1. the Os2Al3-type Ru2Al3(110) / 8 O atoms per nm² / Os2Al3-type Ru2Al3(110) junction, listed from the bottom up, close-packed rows parallel: LDA + Landauer transport (remark: the same calculation in r2SCAN missed its lab check on sharp joins of pure metals; an idealized interface; its magnetic state is unsure; a lower structure may exist) specific resistance of one spin channel alone (spin up) 11.9 fΩ m², specific resistance of one spin channel alone (spin down) 11.9 fΩ m²
2. m-HfO2, Co_i, charge +1, spin 1, about Ci symmetry: PBEsol on HSE06 geometries net spin on all the Co atoms 1.81 electrons, net spin on all the Hf atoms -0.04 electrons, net spin on all the O atoms 0.24 electrons
3. reaction NiCp(NO)* → Ni(cyclo[CCHCHCHCH])(NO)* + H* on Ni(111): rev-vdW-DF2 C-H distance in the transition state (breaking bond) 1.61 Å, magnitude of the transition state's imaginary frequency (rigid slab) 939 cm-1, net Bader charge on the adsorbate in the transition state -0.70 e, zero-point correction to the forward barrier -0.20 eV
4. Ti2Rh (I4/mmm): DFT-r2SCAN lattice constant a 3.0495 Å, lattice constant c 9.8109 Å; vs measured: a = 3.078, c = 9.882 Å (MoSi2 type)
5. decomposition of chemisorbed or physisorbed SiHF2 to surface-bound SiHF and F on Co/Si-terminated CoSi(100): rev-vdW-DF2 F-Si distance in the transition state (breaking bond) 2.21 Å, magnitude of the transition state's imaginary frequency (rigid slab) 146 cm-1, net Bader charge on the adsorbate in the transition state -0.50 e, zero-point correction to the forward barrier -0.04 eV
6. B3-type Al0.83Sc0.17N with Ga at 33.3% cation-site occupancy, stress-free, one quasi-random Al24Ga16Sc8N48 cell: DFT-r2SCAN lattice constant a 4.496 Å
7. [GaBr(H2O)5]²⁺ complex in water, octahedral, singlet: B3LYP-D4/C-PCM with no outer waters bond length from Ga to Br 2.401 Å, shortest bond length from Ga to water 2.022 Å, longest bond length from Ga to water 2.046 Å
8. bare Ru(0001), reaction Ru(chd)(CO)3 → C9H7O3Ru* + H* (by C-H scission; Ru(chd)(CO)3 = tricarbonyl(1,3-cyclohexadiene)ruthenium) at a full inhibitor layer of 3-hexyne (bound by hexyne → C6H9* + ½ H2; 3.2 per nm²), 1.57 nm² cell: rev-vdW-DF2//r2SCAN+rVV10 (remark: not checked against measurements; an unconfirmed saddle; the inhibitors move aside, over an unknown barrier) transition-state energy (relative to the separated reactants) 1.69 eV, activation barrier (from the adsorbed state) 2.10 eV, shift of the transition-state energy by the inhibitor (inhibited less uninhibited surface, each at its best site) 4.10 eV
9. O_i in amorphous In2O3, at a site where it rests at charge 0 as a peroxide ion, with O bonded to In at 2.12 Å, In at 2.20 Å, and O bonded to In at 2.17 Å, In at 2.21 Å, Fermi level at the conduction band minimum, against ½O2: DFT-r2SCAN (remark: a learned potential made the glass; not checked against measurements, and a related check on crystals missed; one site in one model) formation energy (charge 0) 0.79 eV, formation energy (charge -2) 0.42 eV
10. amorphous In-Ga-Zn oxide (In:Ga:Zn = 4:1:1), O atom (bonded to 2 In, 1 Ga and 1 Zn; 2.80 Å from the defect) at an O vacancy (charge +2; the missing O was bonded to 3 In and 1 Zn; nearest metals Zn at 2.1 Å, In at 2.4 Å, In at 2.7 Å, In at 2.8 Å and Ga at 3.2 Å): LAK on r2SCAN geometries (remark: such values missed their lab check; a learned potential made the glass; includes a lasting rearrangement of the glass; the sign means little, as η is near 1) quadrupole coupling C_Q of ¹⁷O 2.05 MHz
11. lutetium-doped Hf0.5Zr0.5O2, monoclinic P21/c polymorph, 6.25% cation-site substitution, 1.56% of O sites vacant as compensation, clamped to the polar phase's (111) plane at 0% biaxial strain, in its own lowest orientation, one quasi-random Hf15Zr15Lu2O63 cell: r2SCAN+rVV10 (remark: the monoclinic phase is strongly distorted) effective coordination number of Lu 6.1, mean bond length of Lu 2.220 Å, effective coordination number of Hf 6.2, mean bond length of Hf 2.113 Å, effective coordination number of Zr 6.2, mean bond length of Zr 2.132 Å
12. bare ruthenium(0001) versus amorphous InGaZnO4, OH coverage 6.9 nm⁻², initial uptake of tricarbonyl(trimethylenemethane)ruthenium after the inhibitor (dimethylamino)trimethylsilane (100 Pa; a full layer wherever it stays), precursor at 10 Pa: transition-state theory on r2SCAN+rVV10 (no better than guessing on published processes) (remark: this method missed its lab check on sticking probabilities; first steps on ideal surfaces, not a film's selectivity; one patch of a glass that a learned potential made; the slab has a lower form; this approach missed its lab check on selectivity; uptake on InGaZnO4 is rough; uptake on Ru(0001) is rough) log10 of the uptake rate on Ru(0001) over that on InGaZnO4 (150 °C) 25.7, log10 of the uptake rate on Ru(0001) over that on InGaZnO4 (250 °C) 20.6, log10 of the uptake rate on Ru(0001) over that on InGaZnO4 (350 °C) 17.2
13. SiH(NMe2)3 adsorbed on amorphous Al2O3 with 7.2 OH per nm², coverage 0.90 per nm², intact: ωB97M-V//r2SCAN+rVV10 (remark: not checked against measurements; one small patch, and a learned potential made the glass; the surface is metastable, as it has a lower form) adsorption energy (negative if bound) -1.53 eV
14. wurtzite BeO, B_Be-H_i, charge -2, C1 symmetry, atom: the defect's H, with 1 B as neighbours: DFT-r2SCAN single-atom (Einstein) wavenumber (stiffest axis, with all other atoms held) 2908 cm-1, single-atom (Einstein) wavenumber (middle axis, with all other atoms held) 1272 cm-1, single-atom (Einstein) wavenumber (softest axis, with all other atoms held) 1087 cm-1
15. reaction H2* + Br* → HBr* + H* on Si-terminated hexagonal MoSi2(10-11): rev-vdW-DF2 (remark: not checked against measurements; the surface itself rearranges) reaction energy (each species adsorbed separately) 0.78 eV
16. bare TiN(100), reaction benzaldehyde → C7H5O* + H* (by C-H scission, on the surface's metal atoms), 1.16 nm² cell, gas at 10 Pa: transition-state theory on optB88-vdW//r2SCAN+rVV10 (remark: r2SCAN+rVV10 missed its lab check on sticking probabilities) Arrhenius activation energy of the reaction from the adsorbed state (250 °C) 1.73 eV, log10 of the rate constant of the reaction from the adsorbed state in s⁻¹ (250 °C) -3.0, log10 of the reaction probability per collision (250 °C) -2.9